Simulation summary

Q: What does DD-PBE0 on HSE06 geometries give for a substitutional Ru atom in cubic diamond (carbon) (charge +1, spin 1/2, about D2d symmetry, nucleus: C with 4 C at 1.53 to 1.54 Å, 5.05 Å from the atom with the most spin, mean of 4 alike)?
A: The carbon-13 contact hyperfine coupling is 2.16 MHz, the dipolar ¹³C hyperfine coupling constant T (A∥ = a_iso + 2T) is 0.47 MHz and the site spin magnetisation (Voronoi-cell integration) is 0.003 electrons.

Task: estimate the r2SCAN on HSE06 geometries result for the Mg–Mg complex (Mg_Si–Mg_Si) in 4H-silicon carbide (4H polytype, charge -1, spin 3/2, on the hexagonal site of Si and the quasi-cubic site of Si, about C1 symmetry, nucleus: C with 3 Si at 1.85 to 1.86 Å and 1 Mg at 2.15 Å, 3.49 Å from the atom with the most spin) (remark: in a test radical the isotropic part was over 25% off the all-electron value).
Answer: carbon-13 contact hyperfine coupling 22.2 MHz and dipolar ¹³C hyperfine coupling constant T (A∥ = a_iso + 2T) 14.5 MHz